Task: estimate the r2SCAN+U result for RaSrMnWO6 (F-43m, no. 216).
Answer: n-type DOS effective mass 3.9 m_e, conduction band effective density of states Nc at 300 K 2e+20 cm^-3, energy difference from the first conduction band to the next with the same spin 0.26 eV, effective mass (holes) 10 m_e, density of states effective mass of holes 16 m_e and effective density of states for holes at T = 300 K 1.7e+21 cm^-3